1. amorphous Al₂O₃ surface with an OH density of 7.2 nm⁻², reaction O-H* + MoCl5 → O-MoCl4* + HCl at a full inhibitor layer of butylsilane (bound by SiH3(nBu) + H* → SiC4H11* + H2; 2.7 per nm²), less one molecule per cell,, 1.11 nm² supercell, gas pressure 10 Pa: transition-state theory on HSE06-D3(BJ)//r²SCAN+rVV10 (remark: not checked against measurements; one patch of a glass that a learned potential made; the slab has a lower form; with estimated vibrations) log10 of the net rate per site in s⁻¹, ignoring competing reactions (250 °C) 3.0, log10 of the net rate per site in s⁻¹, ignoring competing reactions (400 °C) 2.1, log10 of the net rate per site in s⁻¹, ignoring competing reactions (550 °C) 1.6
2. methylated amorphous SiO2 (a model of SiOCH), with 2.8 Si-CH3 and 1.4 OH per nm², carrying the product of O-H* + Ru(tmm)(CO)3 → O-Ru(CO)3(tmm·H)*, reaction Ru(CO)3(tmm·H)* + H2 → Ru(CO)2(tmm·H)(H2)* + CO, 1.45 nm² supercell, gas pressure 10 Pa: transition-state theory on r²SCAN+rVV10 (remark: not checked against measurements; a lower path may exist; one patch of a glass that a learned potential made; the precursor's own reaction is doubtful; the slab may have a lower form; with estimated vibrations) log10 of the net rate per site in s⁻¹, ignoring competing reactions (150 °C) -16.7, log10 of the net rate per site in s⁻¹, ignoring competing reactions (250 °C) -13.0, log10 of the net rate per site in s⁻¹, ignoring competing reactions (350 °C) -10.4, log10 of the net rate per site in s⁻¹, ignoring competing reactions (450 °C) -8.6
3. Ru (0001), bare, reaction [C5H14NSi]* + Ta(NMe2)5 → NMe2* + [C5H14NSi]Ta(NMe2)4* (Ta(NMe2)5 = pentakis(dimethylamido)tantalum) at a full inhibitor layer of (dimethylamino)trimethylsilane (bound by SiMe3(NMe2) → SiC5H14N* + ½ H2; 1.9 per nm²), 1.57 nm² supercell, gas pressure 10 Pa: transition-state theory on optB88-vdW//r²SCAN+rVV10 (remark: not checked against measurements; from a constrained structure, not a true saddle; the final products' energy is unknown; with estimated vibrations) log10 of the net rate per site in s⁻¹, ignoring competing reactions (150 °C) -34.7, log10 of the net rate per site in s⁻¹, ignoring competing reactions (250 °C) -29.4, log10 of the net rate per site in s⁻¹, ignoring competing reactions (350 °C) -25.7
4. bare TiN(100) surface, reaction [C5HF6O2]* + MoCl5 → Cl* + [C5HF6O2]MoCl4* at a full inhibitor layer of hexafluoroacetylacetone (enol) (bound by Hhfac → C5HO2F6* + ½ H2; 2.8 per nm²), 1.78 nm² supercell, gas pressure 10 Pa: transition-state theory on r²SCAN+rVV10 (remark: not checked against measurements; from a constrained structure, not a true saddle; the adsorbed precursor is ionized, so this holds only at about one per cell; the final products' energy is unknown; with estimated vibrations) log10 of the net rate per site in s⁻¹, ignoring competing reactions (250 °C) -25.5, log10 of the net rate per site in s⁻¹, ignoring competing reactions (400 °C) -20.3, log10 of the net rate per site in s⁻¹, ignoring competing reactions (550 °C) -17.0
5. a-Si₃N₄ with 4.3 NH₂/nm² and 4.3 NH/nm², reaction [C2H2O2]H* + RuO4 → [C2H2O2]ORuO2(OH)* at a full inhibitor layer of acetic acid (bound by AcOH + NH2* → C2H3O2* + NH3; 4.3 per nm²), 1.16 nm² supercell, gas pressure 10 Pa: transition-state theory on r²SCAN+rVV10 (remark: not checked against measurements; from a constrained structure, not a true saddle; its edge-sharing tetrahedra may be unusually reactive; one patch of a glass that a learned potential made; the slab has a lower form; with estimated vibrations) log10 of the net rate per site in s⁻¹, ignoring competing reactions (150 °C) -5.1, log10 of the net rate per site in s⁻¹, ignoring competing reactions (250 °C) -4.1, log10 of the net rate per site in s⁻¹, ignoring competing reactions (350 °C) -3.9
6. clean Si(100)-p(2×2) with buckled dimers, reaction GeCl4 → GeCl3* + Cl*, 1.18 nm² supercell, gas pressure 10 Pa: transition-state theory on r²SCAN+rVV10 (remark: this method missed its lab check on sticking probabilities; a lower path may exist; a lower, reacted state exists) log10 of the net rate per site in s⁻¹, ignoring competing reactions (150 °C) 3.7, log10 of the net rate per site in s⁻¹, ignoring competing reactions (250 °C) 3.2, log10 of the net rate per site in s⁻¹, ignoring competing reactions (350 °C) 2.8, log10 of the net rate per site in s⁻¹, ignoring competing reactions (450 °C) 2.5
7. Pt (111), bare, reaction Hf(NMe2)4 → Hf(NMe2)3* + NMe2* (Hf(NMe2)4 = tetrakis(dimethylamido)hafnium) at a full inhibitor layer of butanethiol (bound by BuSH → C4H9S* + ½ H2; 5.4 per nm²), less one molecule per cell,, 1.67 nm² supercell, gas pressure 10 Pa: transition-state theory on r²SCAN+rVV10 (remark: not checked against measurements; a surface atom is drawn up, over an unknown barrier; an unconfirmed saddle; the inhibitors move aside, over an unknown barrier; the product can fall back, so it assumes a further step that takes 1 s; with estimated vibrations) log10 of the net rate per site in s⁻¹, ignoring competing reactions (150 °C) -34.1, log10 of the net rate per site in s⁻¹, ignoring competing reactions (250 °C) -31.1, log10 of the net rate per site in s⁻¹, ignoring competing reactions (350 °C) -29.0
8. W (110), bare, reaction Mo(NtBu)2(NMe2)2 → Mo(NtBu)(NMe2)2* + NtBu* (Mo(NtBu)2(NMe2)2 = bis(tert-butylimido)bis(dimethylamido)molybdenum), 1.48 nm² supercell, gas pressure 10 Pa: transition-state theory on r²SCAN+rVV10 (remark: this method missed its lab check on sticking probabilities; other bonds change too; the saddle covers only part of the step; with estimated vibrations) log10 of the net rate per site in s⁻¹, ignoring competing reactions (150 °C) 4.2, log10 of the net rate per site in s⁻¹, ignoring competing reactions (250 °C) 4.1, log10 of the net rate per site in s⁻¹, ignoring competing reactions (350 °C) 4.1, log10 of the net rate per site in s⁻¹, ignoring competing reactions (450 °C) 4.0
9. amorphous HfO₂ surface with an OH density of 6.7 nm⁻², reaction O-H* + Hf(NMe2)4 → O-Hf(NMe2)3* + HNMe2 (Hf(NMe2)4 = tetrakis(dimethylamido)hafnium) at a full inhibitor layer of aniline (bound by aniline + OH* → C6H6N* + H2O; 4.2 per nm²), less one molecule per cell,, 1.19 nm² supercell, gas pressure 10 Pa: transition-state theory on HSE06-D3(BJ)//r²SCAN+rVV10 (remark: not checked against measurements; a surface atom is drawn up, over an unknown barrier; an unconfirmed saddle; one patch of a glass that a learned potential made; with estimated vibrations) log10 of the net rate per site in s⁻¹, ignoring competing reactions (150 °C) -10.7, log10 of the net rate per site in s⁻¹, ignoring competing reactions (250 °C) -9.8, log10 of the net rate per site in s⁻¹, ignoring competing reactions (350 °C) -9.2
10. wurtzite CoO(0001) with 5.7 bridging OH per nm² (a model of native cobalt oxide), reaction OH* + aniline → NHPh* + H2O, 1.40 nm² supercell, gas pressure 10 Pa: transition-state theory on rev-vdW-DF2//r²SCAN+rVV10 (remark: this method missed its lab check on sticking probabilities; includes a rearrangement of the surface; this method nearly closes the oxide's gap) log10 of the net rate per site in s⁻¹, ignoring competing reactions (150 °C) 1.1, log10 of the net rate per site in s⁻¹, ignoring competing reactions (250 °C) 3.1, log10 of the net rate per site in s⁻¹, ignoring competing reactions (350 °C) 3.1, log10 of the net rate per site in s⁻¹, ignoring competing reactions (450 °C) 3.0
11. Mo (110), bare, reaction MoO2Cl2 → MoO2Cl* + Cl* at a full inhibitor layer of 1,2,4-triazole (bound by triazole → C2H3N3*; 2.6 per nm²), 1.54 nm² supercell, gas pressure 10 Pa: transition-state theory on rev-vdW-DF2//r²SCAN+rVV10 (remark: not checked against measurements; the product can fall back, so it assumes a further step that takes 1 s; with estimated vibrations) log10 of the net rate per site in s⁻¹, ignoring competing reactions (250 °C) 0.2, log10 of the net rate per site in s⁻¹, ignoring competing reactions (400 °C) 1.4, log10 of the net rate per site in s⁻¹, ignoring competing reactions (550 °C) 1.0
12. Cu (111), bare, reaction MoCl5 → MoCl4* + Cl* at a full inhibitor layer of 3-hexyne (bound by hexyne → C6H9* + ½ H2; 2.7 per nm²), less one molecule per cell,, 1.48 nm² supercell, gas pressure 10 Pa: transition-state theory on r²SCAN+rVV10 (remark: not checked against measurements; an unconfirmed saddle; the inhibitors move aside, over an unknown barrier; the product can fall back, so it assumes a further step that takes 1 s; with estimated vibrations) log10 of the net rate per site in s⁻¹, ignoring competing reactions (250 °C) -1.5, log10 of the net rate per site in s⁻¹, ignoring competing reactions (400 °C) -1.1, log10 of the net rate per site in s⁻¹, ignoring competing reactions (550 °C) -0.8
13. hydroxylated m-ZrO₂(1̄11) slab carrying 4.5 bridging OH per nm², reaction [C2H3O2]* + Hf(NMe2)4 → NMe2* + [C2H3O2]Hf(NMe2)3* (Hf(NMe2)4 = tetrakis(dimethylamido)hafnium) at a full inhibitor layer of acetic acid (bound by AcOH + OH* → C2H3O2* + H2O; 4.5 per nm²), less one molecule per cell,, 1.33 nm² supercell, gas pressure 10 Pa: transition-state theory on r²SCAN+rVV10 (remark: not checked against measurements; an unconfirmed saddle; in the adsorbed product the ligand only bridges to the surface; the product can fall back, so it assumes a further step that takes 1 s; with estimated vibrations) log10 of the net rate per site in s⁻¹, ignoring competing reactions (150 °C) -14.3, log10 of the net rate per site in s⁻¹, ignoring competing reactions (250 °C) -15.6, log10 of the net rate per site in s⁻¹, ignoring competing reactions (350 °C) -16.5
14. Cu₂O(100) with 5.6 bridging OH/nm² (model of native copper oxide), reaction C4H12NSi* + H2O → C4H13NOSi + H* at a full inhibitor layer of bis(dimethylamino)dimethylsilane (bound by SiMe2(NMe2)2 + H* → SiC4H12N* + C2H7N; 1.4 per nm²), 1.43 nm² supercell, gas pressure 10 Pa: transition-state theory on HSE06-D3(BJ)//r²SCAN+rVV10 (remark: r2SCAN+rVV10 missed its lab check on layers' densities and losses; with estimated vibrations) log10 of the net rate per site in s⁻¹, ignoring competing reactions (150 °C) -15.3, log10 of the net rate per site in s⁻¹, ignoring competing reactions (250 °C) -12.3, log10 of the net rate per site in s⁻¹, ignoring competing reactions (350 °C) -10.3, log10 of the net rate per site in s⁻¹, ignoring competing reactions (450 °C) -8.8